Calculated properties

r2SCAN+rVV10//rev-vdW-DF2 predicts that the reaction Ir(MeCp)(cod)* + O* → Ir(cyclo[CCH2CH2CHCHCH2CH2CH])(MeCp)* + OH* on Ir(100) (cod: 1,5-cyclooctadiene) (remark: this method puts whole depositions too far uphill; an adsorbate's ring lies on the surface, and has nearly left its metal) has a reaction energy (each species adsorbed separately) of -3.88 eV.
PBEsol predicts that the band of the antisymmetric C-H stretch of CH3 bonded to Si (the highest in wavenumber of 3 such; 2 modes per cell) at the reacting site after the step SiMe3(NMe2) → SiMe3* + NMe2* on bare GaN(10-10) (1.0 nm² cell) (remark: the product may have lower forms) has a harmonic wavenumber (intensity-weighted mean) of 3070 cm-1.
optB88-vdW//rev-vdW-DF2 gives H adatom on Ru(0001) already carrying 4.9 C$_{2}$H$_{5}$ species/nm² (surface cell area 1.02 nm²) (remark: the same calculation in rev-vdW-DF2 missed its lab check on clean surfaces; the layer has a lower arrangement that the search missed; the search may have missed a lower arrangement of the layer) a formation energy (against H2(g)) of -0.46 eV and a change in adsorption energy from the clean surface (positive if weaker) of 0.09 eV.
r2SCAN+rVV10 gives the band of the O-H stretch of OH bonded to Ga and In (2 modes per cell) at the reacting site before the step O-H* + O-AlCl2* → (O)2AlCl* + HCl (earlier: AlCl3 monomer binds at O-H and loses Cl as HCl) on amorphous InGaZnO$_{4}$ slab bearing 6.9 OH per square nanometer of surface (cell area 1.2 nm²) (remark: such values missed their lab check in r2SCAN+rVV10; one small patch, and a learned potential made the glass; other bonds also changed, which the equation doesn't show) a harmonic wavenumber of the band's lowest mode of 3749 cm-1, a harmonic wavenumber of the band's highest mode of 3773 cm-1, a harmonic wavenumber (as seen by a field normal to the surface) of 3765 cm-1 and a harmonic wavenumber (as seen by a field parallel to the surface) of 3753 cm-1.
rev-vdW-DF2 predicts that the reaction AlH* → Al* + H* on Al-terminated D023-ZrAl3(110) (remark: this method puts whole depositions too far uphill) has a reaction energy (each species adsorbed separately) of -0.21 eV.
HSE06 gives a vacancy–O defect pair (V$_{Si}$–O$_{C}$) in beta-SiC (most favourable atomic arrangement for each defect charge) (remark: the spin is unsure; not checked against measurements) a transition level above the valence band top at a hydrostatic volume change of -1.5% (+1/0) of 1.106 eV, a transition level above the valence band top at a hydrostatic volume change of +1.5% (+1/0) of 1.171 eV, a transition level above the valence band top at -2% biaxial strain in the (001) plane in the most favourable orientation (+1/0) of 1.018 eV, a transition level above the valence band top at +2% biaxial strain in the (001) plane in the most favourable orientation (+1/0) of 1.068 eV, a transition level above the valence band top at -1% strain under uniaxial stress along [110] in the most favourable orientation (+1/0) of 1.064 eV and a transition level above the valence band top at +1% strain under uniaxial stress along [110] in the most favourable orientation (+1/0) of 1.114 eV.
r2SCAN-D4/SMD//B3LYP-D4 gives scission of the boron–oxygen bond of BF$_{2}$-OSi(OH)$_{3}$, a cluster model of borosilicate glass, by a pair of HF molecules in water (reactants plus 3 explicit H2O, preformed etchant complex conc. 1 M, associative mechanism) (remark: this method missed its lab check; in ωB97M-V/SMD it lies below a neighboring minimum, so is no barrier from that side) a Gibbs energy of the second transition state relative to the separated reactants (2 H transfers, 25 °C) of -34.5 kJ/mol.
HSE06 predicts that a Si vacancy with added 3 H near the interface of SiO2 on 4H-SiC(11-20) (2.3 Å deep in the 4H-SiC, measured from interface 1) (remark: one site in one model; the defect moves or rebonds away from this site; a broken-symmetry spin state; not checked against measurements) has a binding energy (positive if bound) relative to 3 free H atoms (charge 0 before and after) of 10.92 eV.
r2SCAN molecular dynamics gives one impact of a neutral 35 eV Ar atom on adsorbate-free Si$_{0.5}$Ge$_{0.5}$(100) with p(2×2) dimer buckling (0° incidence, targeted 0.1 Å from the center of the widest gap between the uppermost atoms, passing 0.51 Å from Ge at −2.9 Å and 1.52 Å from Ge at −4.3 Å relative to the top, 0 K slab) (remark: not checked against measurements; not converged with the k-mesh; one trajectory, not a mean) a number of the slab's bonds left broken (between the atoms that remain, after relaxing) of 10 and a number of new bonds in the slab (between the atoms that remain, after relaxing) of 9.
r2SCAN predicts that Ta at the coincidence interface of Ir(111) with bcc Ta(110) (one impurity atom per 0.77 nm², near-coincidence match of 6:5 surface cells, in-plane rotation 19.5°, misfit accommodated by straining the tantalum 0.8% and -1.3%) (remark: not checked against measurements; an idealized interface, with no sites tried inside the Ta) has a segregation energy from a substitutional site in bulk Ir (negative if bound) (most stable site) of 0.11 eV.
PBEsol on HSE06 geometries gives a S–Bi defect pair (S$_{Ge}$–Bi$_{Ge}$) in Ge (at the measured lattice, charge 0, spin 1/2, about Cs symmetry, nucleus: Ge with 3 Ge at 2.43 to 2.45 Å and 1 Bi at 2.72 Å, 6.18 Å from the atom with the most spin) (remark: this charge is never the stable one; sensitive to the k-mesh; rough, as it's sensitive to the k-mesh; the isotropic part lacks core polarization) an isotropic ⁷³Ge hyperfine coupling a of -28.7 MHz and an axial ⁷³Ge hyperfine coupling b (A∥ = a + 2b) of -0.67 MHz.
harmonic transition-state theory on RPBE//rev-vdW-DF2 gives the elementary step cyclo[CH$_{2}$CH$_{2}$CH$_{2}$CH$_{2}$CH$_{2}$CH$_{2}$]* → cyclo[CH$_{2}$CH$_{2}$CH$_{2}$CH$_{2}$CH$_{2}$CH]* + H* on tetragonal MoSi$_{2}$(110) with mixed Mo/Si termination a log10 of the backward rate constant in s⁻¹ (300 °C, per site at unit coverages) of 9.5 and a log10 of the reaction probability per collision from the gas (300 °C) of -14.4.